1. reaction Zn(Me-amd)* → Zn* + Me-amd* on Ru(0001), Me-amd: N,N'-dimethylacetamidinate: harmonic transition-state theory on RPBE//rev-vdW-DF2 base-10 logarithm of the forward reaction rate constant in s⁻¹ at 200 °C 12.3, base-10 logarithm of the forward reaction rate constant in s⁻¹ at 300 °C 12.3, base-10 logarithm of the forward reaction rate constant in s⁻¹ at 400 °C 12.3, log10 of the reverse rate coefficient in s⁻¹ per surface site at 300 °C, for unit coverages of the reacting species 8.5
2. the reaction CCHCHCHCHCC* + O* → CCHCHCCHCC* + OH* on Mo(110): harmonic transition-state theory on rev-vdW-DF2 (remark: this method missed its lab check on barriers) log10 of the site-normalized forward rate constant in s⁻¹ at unit coverages, 200 °C -2.2, log10 of the site-normalized forward rate constant in s⁻¹ at unit coverages, 300 °C 0.5, log10 of the site-normalized forward rate constant in s⁻¹ at unit coverages, 400 °C 2.4, log10 of the reverse rate coefficient in s⁻¹ per surface site at 300 °C, for unit coverages of the reacting species 7.5